Within r2SCAN, the (100) surface plane of SrBe₂N₂ (space group I4/mcm, no. 140) (8.4 Å thick film) is found to have a computed smallest direct gap of 2.002 eV. Within r2SCAN, the (001) surface plane of Rh₂WO₆ (space group P4₂/mnm, no. 136) (9.0 Å thick film) is found to have a mean distance to the nearest neighbour of 1.912 Å, a distance between the film's outermost nuclei of 7.368 Å and a shortest distance between two atoms of 1.807 Å.